Relaxed structures from a DFT study of these cases:
- bis(cyclopentadienyl)ruthenium adsorbed on α-cristobalite SiO2(101) with 4.9 single silanols per nm²
- the reaction O-H* + RuCp2 → O-Ru(C5H5)* + CpH (RuCp2 = bis(cyclopentadienyl)ruthenium) on α-cristobalite SiO2(101) with 4.9 single silanols per nm²

They can include metastable forms and reference structures, such as a clean host or a free molecule. Learned potentials proposed many of the starting structures, and made any amorphous part.

A slab (C10H26O64RuSi32), relaxed in r2SCAN+rVV10 with the first 40 atoms held:
133
Lattice="12.8567 0 0 -2.0524 12.6918 0 0 0 30" pbc="T T F"
H 7.08 2.814 6
H 3.353 5.987 6
H -0.375 9.16 6
H 8.755 12.333 6
H 1.73 0.184 6.474
H 10.859 3.357 6.474
H 7.132 6.53 6.474
H 3.405 9.703 6.474
O 5.86 1.102 7.332
O 2.133 4.275 7.332
O 11.262 7.448 7.332
O 7.535 10.621 7.332
Si 6.589 2.542 7.355
Si 2.862 5.715 7.355
Si -0.866 8.888 7.355
Si 8.264 12.061 7.355
Si 2.254 0.294 7.843
O 9.266 0.518 7.774
Si 11.383 3.467 7.843
O 5.539 3.691 7.774
Si 7.656 6.64 7.843
O 1.812 6.864 7.774
Si 3.929 9.813 7.843
O 10.942 10.037 7.774
O 0 2.816 7.898
O 9.129 5.989 7.898
O 5.402 9.162 7.898
O 1.675 12.335 7.898
Si 5.232 0.017 8.345
O 2.383 1.84 8.29
Si 1.505 3.19 8.345
O 11.512 5.013 8.29
Si 10.634 6.363 8.345
O 7.785 8.186 8.29
Si 6.907 9.536 8.345
O 4.058 11.358 8.29
O 7.806 2.577 8.414
O 4.078 5.75 8.414
O 0.351 8.923 8.414
O 9.48 12.096 8.414
Si 5.375 4.893 8.848
Si 1.649 8.068 8.84
Si 9.102 1.719 8.854
O 10.408 2.67 8.866
O 6.681 5.844 8.866
O 2.955 9.017 8.865
Si 10.781 11.239 8.855
O -0.774 12.195 8.863
O 5.259 0.659 9.825
O 1.542 3.81 9.834
O 10.675 6.969 9.843
O 6.956 10.149 9.836
O 5.158 4.322 10.342
O 1.42 7.482 10.322
O 8.876 1.16 10.353
O 10.6 10.677 10.357
O 1.807 11.657 11.248
Si 4.625 0.389 11.281
O 0.094 2.151 11.271
Si 0.903 3.553 11.289
O 9.25 5.288 11.265
Si 10.043 6.702 11.302
O 5.527 8.483 11.277
Si 6.329 9.889 11.297
O 3.595 1.577 11.647
O -0.109 4.762 11.638
O 5.304 11.091 11.628
O 9.029 7.904 11.659
Si 1.969 7.68 11.824
Si 9.399 1.31 11.877
Si 5.678 4.501 11.861
Si -1.754 10.86 11.888
O 10.875 0.682 12.012
O 7.144 3.846 12.026
O 3.426 7 11.968
O -0.276 10.239 12.081
O 2.123 9.235 12.223
O 9.512 2.863 12.331
O 5.803 6.056 12.287
Si 4.941 7.427 12.35
O -1.65 12.419 12.308
O 5.804 0.398 12.387
Si 12.398 1.089 12.37
O 2.068 3.549 12.412
Si 8.674 4.244 12.355
O 11.191 6.674 12.443
O 7.491 9.891 12.418
Si 1.268 10.603 12.361
Si 3.404 2.71 12.791
O 4.658 3.728 12.845
Si -0.297 5.889 12.788
O 0.938 6.933 12.814
Si 8.819 9.041 12.799
O 10.074 10.062 12.836
Si 5.056 12.215 12.765
O 8.383 0.517 12.855
O 8.838 5.01 13.784
O 5.043 8.151 13.799
O 1.431 11.235 13.848
O -0.273 1.696 13.865
H 12.353 2.617 14.029
H 2.828 5.59 14.051
O -0.407 5.16 14.237
O 8.602 8.359 14.25
H 2.333 11.386 14.16
O 4.708 11.496 14.183
O 3.289 2.061 14.27
H 8.853 7.434 14.337
H 5.056 10.605 14.309
H 2.686 1.318 14.374
H 6.547 5.972 14.546
H 8.579 4.562 14.593
H 4.859 7.604 14.588
H 0.335 5.301 14.837
C 2.711 5.781 15.105
H 2.743 8.023 15.236
C 6.351 5.829 15.596
C 2.689 7.068 15.737
H 6.001 3.619 15.762
H 2.528 3.72 15.956
C 2.534 4.787 16.121
C 6.087 4.582 16.244
H 6.54 7.904 16.409
Ru 4.368 5.887 16.512
C 6.338 6.859 16.589
C 2.511 6.866 17.139
C 2.412 5.462 17.375
C 5.91 4.846 17.638
C 6.062 6.251 17.849
H 2.45 7.642 17.885
H 2.278 4.989 18.335
H 5.688 4.111 18.396
H 5.986 6.759 18.797

A slab (C10H26O64RuSi32), relaxed in r2SCAN+rVV10 with the first 40 atoms held:
133
Lattice="12.8567 0 0 -2.0524 12.6918 0 0 0 30" pbc="T T F"
H 7.08 2.814 6
H 3.353 5.987 6
H -0.375 9.16 6
H 8.755 12.333 6
H 1.73 0.184 6.474
H 10.859 3.357 6.474
H 7.132 6.53 6.474
H 3.405 9.703 6.474
O 5.86 1.102 7.332
O 2.133 4.275 7.332
O 11.262 7.448 7.332
O 7.535 10.621 7.332
Si 6.589 2.542 7.355
Si 2.862 5.715 7.355
Si -0.866 8.888 7.355
Si 8.264 12.061 7.355
Si 2.254 0.294 7.843
O 9.266 0.518 7.774
Si 11.383 3.467 7.843
O 5.539 3.691 7.774
Si 7.656 6.64 7.843
O 1.812 6.864 7.774
Si 3.929 9.813 7.843
O 10.942 10.037 7.774
O 0 2.816 7.898
O 9.129 5.989 7.898
O 5.402 9.162 7.898
O 1.675 12.335 7.898
Si 5.232 0.017 8.345
O 2.383 1.84 8.29
Si 1.505 3.19 8.345
O 11.512 5.013 8.29
Si 10.634 6.363 8.345
O 7.785 8.186 8.29
Si 6.907 9.536 8.345
O 4.058 11.358 8.29
O 7.806 2.577 8.414
O 4.078 5.75 8.414
O 0.351 8.923 8.414
O 9.48 12.096 8.414
Si 10.783 11.242 8.847
Si 9.105 1.718 8.852
O 10.406 2.674 8.863
Si 5.376 4.891 8.853
O 6.679 5.846 8.865
Si 1.651 8.065 8.854
O 2.953 9.02 8.864
O -0.773 12.197 8.862
O 5.254 0.658 9.823
O 1.548 3.841 9.816
O 10.622 6.987 9.839
O 6.926 10.163 9.832
O 8.917 1.124 10.343
O 5.168 4.312 10.347
O 10.608 10.68 10.348
O 1.454 7.501 10.356
O 0.036 2.199 11.195
Si 0.849 3.599 11.241
O 5.453 8.503 11.243
O 1.752 11.676 11.232
Si 4.581 0.408 11.262
O 9.163 5.377 11.317
Si 9.973 6.779 11.304
Si 6.246 9.916 11.271
O 3.553 1.608 11.593
O -0.159 4.816 11.553
O 5.232 11.131 11.597
O 9.005 8.019 11.664
Si 9.385 1.349 11.878
Si 5.643 4.507 11.884
Si 1.925 7.697 11.894
Si 11.073 10.933 11.876
O 10.862 0.75 12.135
O 7.107 3.879 12.112
O 3.396 7.088 12.138
O 9.499 2.919 12.223
O -0.327 10.298 12.159
O -1.639 12.501 12.233
Si 12.401 1.165 12.349
O 5.767 6.072 12.264
O 2.034 9.261 12.288
O 5.739 0.431 12.391
O 1.992 3.592 12.386
Si 8.642 4.28 12.4
O 11.157 6.771 12.411
Si 4.946 7.455 12.379
O 7.384 9.925 12.417
Si 1.228 10.656 12.385
Si 3.315 2.73 12.739
Si -0.381 5.895 12.741
Si 5.009 12.258 12.742
O 8.336 0.559 12.826
O 4.582 3.729 12.83
O 0.881 6.903 12.841
Si 8.759 9.16 12.796
O 9.989 10.208 12.82
O -0.225 1.877 13.802
O 5.162 8.134 13.843
O 1.465 11.366 13.835
O 8.79 4.858 13.905
H -0.984 8.662 14.041
H 0.682 1.836 14.139
O -0.677 5.113 14.137
O 2.957 2.002 14.152
H -0.452 4.175 14.175
H 9.684 4.999 14.234
H 2.364 11.3 14.188
O 4.651 11.544 14.164
H 3.329 1.126 14.303
H 6.016 7.99 14.269
O 8.501 8.534 14.265
H 5.089 10.712 14.37
H 9.267 8.365 14.83
H 2.555 8.6 14.815
C -1.208 8.778 15.089
H -0.87 10.964 15.427
H 11.135 6.692 15.743
C 2.295 8.429 15.848
C -1.15 10.001 15.827
H 1.839 6.239 15.89
C 11.241 7.737 15.99
C 1.925 7.175 16.421
Ru 0.275 8.576 16.652
H 2.508 10.46 16.771
C 2.274 9.412 16.883
C -1.511 9.72 17.179
C 11.059 8.324 17.282
C 1.679 7.382 17.813
H -1.563 10.437 17.984
C 1.893 8.766 18.099
H 10.754 7.802 18.176
H 1.383 6.627 18.525
H 1.791 9.239 19.063

A slab (C10H26O64RuSi32), relaxed in r2SCAN+rVV10 with the first 40 atoms held:
133
Lattice="12.8567 0 0 -2.0524 12.6918 0 0 0 30" pbc="T T F"
H 7.08 2.814 6
H 3.353 5.987 6
H -0.375 9.16 6
H 8.755 12.333 6
H 1.73 0.184 6.474
H 10.859 3.357 6.474
H 7.132 6.53 6.474
H 3.405 9.703 6.474
O 5.86 1.102 7.332
O 2.133 4.275 7.332
O 11.262 7.448 7.332
O 7.535 10.621 7.332
Si 6.589 2.542 7.355
Si 2.862 5.715 7.355
Si -0.866 8.888 7.355
Si 8.264 12.061 7.355
Si 2.254 0.294 7.843
O 9.266 0.518 7.774
Si 11.383 3.467 7.843
O 5.539 3.691 7.774
Si 7.656 6.64 7.843
O 1.812 6.864 7.774
Si 3.929 9.813 7.843
O 10.942 10.037 7.774
O 0 2.816 7.898
O 9.129 5.989 7.898
O 5.402 9.162 7.898
O 1.675 12.335 7.898
Si 5.232 0.017 8.345
O 2.383 1.84 8.29
Si 1.505 3.19 8.345
O 11.512 5.013 8.29
Si 10.634 6.363 8.345
O 7.785 8.186 8.29
Si 6.907 9.536 8.345
O 4.058 11.358 8.29
O 7.806 2.577 8.414
O 4.078 5.75 8.414
O 0.351 8.923 8.414
O 9.48 12.096 8.414
Si 1.648 8.069 8.839
Si 9.104 1.718 8.855
O 10.407 2.672 8.865
Si 5.377 4.893 8.856
O 6.68 5.847 8.865
O 2.955 9.017 8.865
Si 10.781 11.237 8.851
O -0.776 12.196 8.862
O 5.278 0.667 9.818
O 1.509 3.817 9.836
O 10.655 6.991 9.832
O 6.944 10.148 9.836
O 1.409 7.497 10.324
O 10.612 10.64 10.34
O 8.903 1.142 10.352
O 5.181 4.341 10.365
O 9.205 5.314 11.237
O 1.781 11.668 11.201
Si 4.611 0.394 11.254
O 0.065 2.179 11.293
Si 0.864 3.584 11.297
Si 9.993 6.731 11.278
O 5.513 8.494 11.297
Si 6.311 9.904 11.297
O 3.58 1.587 11.594
O 8.979 7.935 11.636
O 5.285 11.113 11.612
O -0.119 4.807 11.668
Si 1.946 7.705 11.828
Si 9.395 1.328 11.886
Si 5.657 4.518 11.904
Si -1.755 10.861 11.869
O 3.398 7.021 11.98
O 10.863 0.702 12.098
O 7.134 3.912 12.124
O -0.277 10.254 12.114
O 2.121 9.262 12.223
O -1.64 12.431 12.217
O 9.51 2.893 12.275
O 5.749 6.07 12.35
Si 1.27 10.631 12.343
O 5.763 0.402 12.389
Si 12.401 1.092 12.385
O 2.047 3.578 12.406
Si 8.684 4.273 12.37
O 11.14 6.723 12.415
Si 4.908 7.453 12.376
O 7.472 9.927 12.419
Si 3.359 2.698 12.75
O 8.347 0.549 12.846
O 4.625 3.699 12.846
Si -0.349 5.955 12.793
O 0.898 6.982 12.816
Si 8.8 9.069 12.788
O 10.059 10.086 12.822
Si 5.034 12.233 12.752
O 8.877 4.962 13.837
O 4.992 8.204 13.812
O 1.509 11.319 13.806
O 12.55 1.685 13.886
H 2.925 5.577 14.009
H 2.426 11.307 14.117
H 3.306 1.032 14.244
H 0.588 1.81 14.219
O 3.046 1.958 14.169
O 8.61 8.392 14.243
O 4.676 11.499 14.164
H 9.74 4.86 14.256
O -0.594 5.336 14.271
H 8.688 7.435 14.31
H 5.038 10.614 14.291
H 4.788 7.675 14.61
H 0.176 5.169 14.825
H 6.611 5.904 14.787
C 2.73 5.77 15.051
H 2.55 8.006 15.138
C 2.546 7.057 15.653
C 6.328 5.968 15.826
H 2.675 3.713 15.934
C 2.58 4.779 16.073
H 6.329 8.172 16.217
H 6.131 3.821 16.415
Ru 4.269 6.059 16.572
C 6.164 7.171 16.584
C 6.086 4.863 16.693
C 2.29 6.862 17.043
C 2.309 5.458 17.302
H 2.102 7.639 17.767
C 5.816 6.806 17.919
C 5.77 5.38 17.987
H 2.151 4.989 18.261
H 5.631 7.486 18.734
H 5.534 4.795 18.862

A slab (C10H26O64RuSi32), relaxed in r2SCAN+rVV10 with the first 40 atoms held:
133
Lattice="12.8567 0 0 -2.0524 12.6918 0 0 0 30" pbc="T T F"
H 7.08 2.814 6
H 3.353 5.987 6
H -0.375 9.16 6
H 8.755 12.333 6
H 1.73 0.184 6.474
H 10.859 3.357 6.474
H 7.132 6.53 6.474
H 3.405 9.703 6.474
O 5.86 1.102 7.332
O 2.133 4.275 7.332
O 11.262 7.448 7.332
O 7.535 10.621 7.332
Si 6.589 2.542 7.355
Si 2.862 5.715 7.355
Si -0.866 8.888 7.355
Si 8.264 12.061 7.355
Si 2.254 0.294 7.843
O 9.266 0.518 7.774
Si 11.383 3.467 7.843
O 5.539 3.691 7.774
Si 7.656 6.64 7.843
O 1.812 6.864 7.774
Si 3.929 9.813 7.843
O 10.942 10.037 7.774
O 0 2.816 7.898
O 9.129 5.989 7.898
O 5.402 9.162 7.898
O 1.675 12.335 7.898
Si 5.232 0.017 8.345
O 2.383 1.84 8.29
Si 1.505 3.19 8.345
O 11.512 5.013 8.29
Si 10.634 6.363 8.345
O 7.785 8.186 8.29
Si 6.907 9.536 8.345
O 4.058 11.358 8.29
O 7.806 2.577 8.414
O 4.078 5.75 8.414
O 0.351 8.923 8.414
O 9.48 12.096 8.414
Si 9.103 1.72 8.85
Si 5.375 4.894 8.845
O 10.409 2.671 8.866
O 6.682 5.843 8.865
Si 1.652 8.067 8.853
O 2.954 9.022 8.863
Si 10.775 11.237 8.852
O -0.774 12.187 8.867
O 5.268 0.627 9.839
O 1.54 3.804 9.838
O 10.683 6.972 9.837
O 6.952 10.181 9.821
O 8.887 1.152 10.345
O 5.138 4.329 10.335
O 10.535 10.671 10.347
O 1.474 7.515 10.361
O 5.54 8.464 11.204
Si 4.635 0.379 11.301
O 0.146 2.112 11.273
Si 0.921 3.537 11.302
O 9.252 5.298 11.274
Si 10.051 6.705 11.294
Si 6.302 9.892 11.262
O 1.756 11.675 11.275
O 9.021 7.906 11.618
O 5.263 11.07 11.622
O 3.636 1.592 11.652
O -0.108 4.73 11.656
Si 5.675 4.511 11.847
Si 9.394 1.325 11.87
Si 1.964 7.696 11.894
Si 11.051 10.824 11.872
O 10.87 0.693 12.036
O 7.137 3.839 11.973
O -0.33 10.186 12
O 3.448 7.101 12.106
O 9.501 2.879 12.307
O 5.832 6.067 12.26
O 2.05 9.254 12.335
O -1.689 12.373 12.321
O 5.802 0.351 12.42
Si 12.405 1.076 12.36
O 2.082 3.547 12.422
Si 8.652 4.257 12.357
O 11.21 6.716 12.419
Si 5 7.447 12.351
O 7.464 9.897 12.386
Si 1.185 10.617 12.352
O 8.379 0.524 12.835
Si 3.419 2.714 12.807
O 4.651 3.762 12.837
Si -0.317 5.865 12.797
O 0.935 6.892 12.836
Si 8.772 9.023 12.759
Si 5.078 12.189 12.782
O 10.042 10.022 12.853
O -0.268 1.834 13.788
O 8.758 5 13.797
O 5.207 8.155 13.809
O 1.302 11.373 13.796
H 6.6 2.442 14.101
H 6.117 8.167 14.137
O 8.419 8.29 14.171
H 4.863 10.512 14.227
O 4.933 11.474 14.229
H 3.281 1.065 14.295
O 3.276 2.027 14.26
O -0.532 5.194 14.252
H 8.744 7.386 14.276
H -0.244 4.283 14.364
H 10.368 2.891 14.515
H 12.216 1.454 14.588
H 8.597 4.457 14.595
H 1.332 10.831 14.587
C 6.536 2.595 15.166
H 6.48 4.829 15.36
C 10.204 2.749 15.571
H 9.941 0.527 15.765
C 6.484 3.858 15.834
H 6.465 0.508 15.954
C 10.002 1.498 16.236
C 6.446 1.569 16.151
H 10.337 4.836 16.361
Ru 8.242 2.738 16.528
C 10.175 3.787 16.554
C 6.367 3.61 17.235
C 6.34 2.196 17.429
C 9.844 1.769 17.631
C 9.948 3.18 17.825
H 6.298 4.359 18.008
H 9.668 1.034 18.401
H 6.262 1.689 18.379
H 9.876 3.696 18.77

A slab (C10H26O64RuSi32), relaxed in r2SCAN+rVV10 with the first 40 atoms held:
133
Lattice="12.8567 0 0 -2.0524 12.6918 0 0 0 30" pbc="T T F"
H 7.08 2.814 6
H 3.353 5.987 6
H -0.375 9.16 6
H 8.755 12.333 6
H 1.73 0.184 6.474
H 10.859 3.357 6.474
H 7.132 6.53 6.474
H 3.405 9.703 6.474
O 5.86 1.102 7.332
O 2.133 4.275 7.332
O 11.262 7.448 7.332
O 7.535 10.621 7.332
Si 6.589 2.542 7.355
Si 2.862 5.715 7.355
Si -0.866 8.888 7.355
Si 8.264 12.061 7.355
Si 2.254 0.294 7.843
O 9.266 0.518 7.774
Si 11.383 3.467 7.843
O 5.539 3.691 7.774
Si 7.656 6.64 7.843
O 1.812 6.864 7.774
Si 3.929 9.813 7.843
O 10.942 10.037 7.774
O 0 2.816 7.898
O 9.129 5.989 7.898
O 5.402 9.162 7.898
O 1.675 12.335 7.898
Si 5.232 0.017 8.345
O 2.383 1.84 8.29
Si 1.505 3.19 8.345
O 11.512 5.013 8.29
Si 10.634 6.363 8.345
O 7.785 8.186 8.29
Si 6.907 9.536 8.345
O 4.058 11.358 8.29
O 7.806 2.577 8.414
O 4.078 5.75 8.414
O 0.351 8.923 8.414
O 9.48 12.096 8.414
Si 10.778 11.242 8.838
Si 9.107 1.718 8.851
O 10.407 2.677 8.862
Si 5.376 4.891 8.855
O 6.68 5.846 8.864
Si 1.65 8.066 8.856
O 2.954 9.019 8.865
O -0.772 12.19 8.865
O 5.27 0.629 9.836
O 1.549 3.839 9.819
O 10.638 6.99 9.836
O 6.927 10.163 9.832
O 8.938 1.121 10.34
O 10.539 10.669 10.323
O 5.175 4.315 10.352
O 1.454 7.515 10.365
O 0.103 2.15 11.202
O 5.478 8.485 11.236
Si 4.635 0.384 11.296
Si 0.883 3.567 11.255
O 9.195 5.352 11.294
Si 9.993 6.758 11.297
Si 6.264 9.903 11.277
O 1.783 11.666 11.294
O 3.609 1.593 11.609
O -0.146 4.761 11.598
O 5.25 11.105 11.636
O 9.01 7.981 11.667
Si 11.074 10.878 11.828
Si 9.425 1.342 11.869
Si 5.666 4.5 11.886
Si 1.93 7.693 11.904
O -0.331 10.193 11.982
O 10.903 0.734 12.115
O 7.135 3.874 12.096
O 3.406 7.087 12.125
O 9.54 2.912 12.217
O -1.607 12.435 12.22
Si 12.45 1.112 12.343
O 5.78 6.064 12.276
O 5.794 0.405 12.419
O 2.036 3.572 12.39
Si 8.672 4.265 12.386
O 11.177 6.752 12.405
Si 4.957 7.446 12.37
O 2.021 9.245 12.351
O 7.411 9.894 12.416
Si 1.179 10.627 12.376
O 8.381 0.566 12.82
Si 3.36 2.711 12.752
O 4.619 3.719 12.845
Si -0.368 5.873 12.752
O 0.898 6.875 12.847
Si 8.78 9.127 12.793
O 10.025 10.158 12.816
Si 5.071 12.24 12.788
O -0.167 1.797 13.807
O 5.151 8.135 13.837
O 1.265 11.382 13.81
O 8.817 4.857 13.886
H -0.81 8.732 14.014
H 0.75 1.785 14.119
O 3.004 1.973 14.162
H 9.711 4.996 14.219
O -0.683 5.139 14.173
O 4.886 11.563 14.244
H 3.358 1.082 14.279
H -0.422 4.214 14.253
H 6.015 8.036 14.254
O 8.538 8.507 14.271
H 4.958 10.606 14.311
H 1.058 10.857 14.61
H 9.308 8.363 14.832
H 2.881 9.104 14.792
C -1.007 8.938 15.053
H -1.183 11.176 15.11
C -1.189 10.233 15.638
C 2.593 9.158 15.83
H -1.068 6.893 15.962
C -1.161 7.961 16.088
H 2.592 11.358 16.244
H 2.393 7.006 16.396
Ru 0.531 9.242 16.572
C 2.426 10.353 16.6
C 2.347 8.044 16.685
C -1.446 10.057 17.03
C 11.427 8.657 17.308
H -1.634 10.845 17.743
C 2.074 9.974 17.93
C 2.028 8.547 17.983
H 11.267 8.202 18.273
H 1.887 10.646 18.752
H 1.789 7.954 18.852

A slab (C10H26O64RuSi32), relaxed in r2SCAN+rVV10 with the first 40 atoms held:
133
Lattice="12.8567 0 0 -2.0524 12.6918 0 0 0 30" pbc="T T F"
H 7.08 2.814 6
H 3.353 5.987 6
H -0.375 9.16 6
H 8.755 12.333 6
H 1.73 0.184 6.474
H 10.859 3.357 6.474
H 7.132 6.53 6.474
H 3.405 9.703 6.474
O 5.86 1.102 7.332
O 2.133 4.275 7.332
O 11.262 7.448 7.332
O 7.535 10.621 7.332
Si 6.589 2.542 7.355
Si 2.862 5.715 7.355
Si -0.866 8.888 7.355
Si 8.264 12.061 7.355
Si 2.254 0.294 7.843
O 9.266 0.518 7.774
Si 11.383 3.467 7.843
O 5.539 3.691 7.774
Si 7.656 6.64 7.843
O 1.812 6.864 7.774
Si 3.929 9.813 7.843
O 10.942 10.037 7.774
O 0 2.816 7.898
O 9.129 5.989 7.898
O 5.402 9.162 7.898
O 1.675 12.335 7.898
Si 5.232 0.017 8.345
O 2.383 1.84 8.29
Si 1.505 3.19 8.345
O 11.512 5.013 8.29
Si 10.634 6.363 8.345
O 7.785 8.186 8.29
Si 6.907 9.536 8.345
O 4.058 11.358 8.29
O 7.806 2.577 8.414
O 4.078 5.75 8.414
O 0.351 8.923 8.414
O 9.48 12.096 8.414
Si 5.381 4.896 8.846
Si 9.105 1.719 8.855
O 10.408 2.674 8.864
O 6.681 5.851 8.862
Si 1.65 8.064 8.852
O 2.951 9.021 8.863
Si 10.778 11.237 8.854
O -0.775 12.192 8.864
O 5.22 0.64 9.839
O 1.523 3.815 9.833
O 10.659 7.007 9.821
O 6.949 10.186 9.817
O 5.205 4.334 10.347
O 1.462 7.47 10.343
O 10.569 10.658 10.347
O 8.907 1.16 10.359
O 0.054 2.152 11.246
O 9.212 5.326 11.222
O 5.434 8.546 11.197
Si 6.251 9.944 11.242
Si 4.57 0.432 11.303
Si 0.846 3.566 11.273
Si 9.984 6.752 11.258
O 1.708 11.722 11.317
O -0.17 4.781 11.6
O 8.952 7.948 11.589
O 5.247 11.164 11.557
O 3.602 1.672 11.663
Si 9.378 1.354 11.897
Si 5.672 4.588 11.874
Si 1.929 7.694 11.878
Si 11.043 10.849 11.885
O 10.848 0.743 12.137
O 3.406 7.094 12.137
O -0.348 10.223 12.112
O 7.13 3.955 12.155
O 5.815 6.156 12.231
O 2.043 9.264 12.224
O 9.489 2.918 12.296
Si 4.945 7.511 12.35
O -1.693 12.413 12.27
O 5.754 0.425 12.411
Si 12.399 1.106 12.381
O 1.983 3.576 12.419
Si 8.684 4.314 12.381
O 11.142 6.776 12.387
O 7.395 9.933 12.387
Si 1.187 10.625 12.4
Si -0.394 5.91 12.742
Si 8.717 9.067 12.738
Si 5.021 12.243 12.743
O 8.333 0.562 12.845
Si 3.36 2.813 12.796
O 4.589 3.862 12.818
O 0.881 6.903 12.826
O 9.984 10.066 12.829
O -0.246 1.785 13.846
O 8.92 5.039 13.824
O 5.178 8.22 13.803
O 1.333 11.203 13.905
H 6.509 2.323 14.04
H 6.085 8.18 14.138
O 8.361 8.331 14.148
O 4.721 11.463 14.139
H 9.818 4.973 14.179
O -0.757 5.201 14.164
H 4.955 10.528 14.184
H 2.227 11.35 14.234
H 0.605 1.64 14.276
O 3.108 2.186 14.266
H 8.707 7.439 14.276
H -0.323 4.367 14.375
H 3.877 2.026 14.83
H 10.027 2.353 14.867
C 6.263 2.454 15.08
H 6.51 4.659 15.372
H 5.815 0.365 15.772
C 6.261 3.695 15.79
C 9.757 2.227 15.904
C 5.878 1.419 15.998
H 9.378 0.027 16.051
C 9.421 0.991 16.535
Ru 7.723 2.346 16.674
H 9.888 4.308 16.73
C 9.689 3.259 16.889
C 5.884 3.431 17.141
C 5.649 2.028 17.272
C 9.147 1.258 17.912
H 5.789 4.164 17.927
C 9.312 2.66 18.131
H 5.347 1.516 18.173
H 8.867 0.529 18.656
H 9.179 3.177 19.069

A slab (H16O64Si32), relaxed in r2SCAN+rVV10 with the first 40 atoms held:
112
Lattice="12.8567 0 0 -2.0524 12.6918 0 0 0 30" pbc="T T F"
H 7.08 2.814 6
H 3.353 5.987 6
H -0.375 9.16 6
H 8.755 12.333 6
H 1.73 0.184 6.474
H 10.859 3.357 6.474
H 7.132 6.53 6.474
H 3.405 9.703 6.474
O 5.86 1.102 7.332
O 2.133 4.275 7.332
O 11.262 7.448 7.332
O 7.535 10.621 7.332
Si 6.589 2.542 7.355
Si 2.862 5.715 7.355
Si -0.866 8.888 7.355
Si 8.264 12.061 7.355
Si 2.254 0.294 7.843
O 9.266 0.518 7.774
Si 11.383 3.467 7.843
O 5.539 3.691 7.774
Si 7.656 6.64 7.843
O 1.812 6.864 7.774
Si 3.929 9.813 7.843
O 10.942 10.037 7.774
O 0 2.816 7.898
O 9.129 5.989 7.898
O 5.402 9.162 7.898
O 1.675 12.335 7.898
Si 5.232 0.017 8.345
O 2.383 1.84 8.29
Si 1.505 3.19 8.345
O 11.512 5.013 8.29
Si 10.634 6.363 8.345
O 7.785 8.186 8.29
Si 6.907 9.536 8.345
O 4.058 11.358 8.29
O 7.806 2.577 8.414
O 4.078 5.75 8.414
O 0.351 8.923 8.414
O 9.48 12.096 8.414
Si 5.375 4.893 8.846
Si 1.653 8.066 8.85
Si 9.102 1.719 8.853
O 10.408 2.671 8.866
O 6.682 5.843 8.865
O 2.953 9.022 8.863
Si 10.779 11.239 8.857
O -0.774 12.192 8.864
O 5.241 0.657 9.826
O 1.536 3.814 9.831
O 10.676 6.969 9.841
O 6.951 10.184 9.819
O 5.145 4.32 10.335
O 1.482 7.482 10.347
O 8.876 1.166 10.354
O 10.58 10.678 10.36
O 5.538 8.475 11.206
Si 4.6 0.414 11.286
O 0.089 2.156 11.276
Si 0.895 3.561 11.285
O 9.253 5.298 11.29
Si 10.044 6.712 11.299
Si 6.295 9.905 11.26
O 1.759 11.692 11.268
O -0.127 4.771 11.618
O 9.023 7.915 11.634
O 5.257 11.086 11.612
O 3.593 1.62 11.651
Si 5.682 4.505 11.847
Si 9.387 1.311 11.883
Si 1.992 7.708 11.867
Si 11.075 10.858 11.895
O 10.866 0.691 12.024
O 7.143 3.833 11.984
O 3.463 7.088 12.104
O -0.308 10.234 12.088
O 5.848 6.065 12.239
O 2.093 9.271 12.238
O 9.5 2.862 12.349
Si 5.014 7.444 12.348
O -1.678 12.414 12.319
O 5.787 0.409 12.383
Si 12.39 1.097 12.377
O 2.053 3.576 12.408
Si 8.658 4.241 12.357
O 11.203 6.712 12.429
O 7.457 9.914 12.384
Si 1.228 10.63 12.378
O 8.369 0.501 12.842
Si 3.395 2.752 12.8
O 4.655 3.764 12.841
Si -0.294 5.9 12.764
O 0.952 6.926 12.831
Si 8.775 9.054 12.759
O 10.042 10.051 12.847
Si 5.03 12.213 12.756
O 8.777 4.993 13.802
O 5.233 8.134 13.81
O -0.27 1.708 13.869
O 1.359 11.258 13.866
H 12.405 2.642 14.02
H 6.14 8.113 14.147
O -0.433 5.124 14.192
O 8.419 8.336 14.179
H 2.247 11.437 14.198
O 4.689 11.497 14.175
O 3.276 2.121 14.281
H 8.796 7.46 14.321
H 4.97 10.583 14.286
H 2.564 1.495 14.442
H 8.68 4.457 14.592
H 0.12 5.433 14.911
